[rev-vdW-DF2] CCHCHC on Ru(0001) with 9.8 preadsorbed O atoms per nm², periodic surface cell of 1.02 square nanometres: minimum adsorbate–surface C–Ru distance = 1.99 Å, longest intra-adsorbate C-C bond length = 1.44 Å, d_C–H of the adsorbed species = 1.09 Å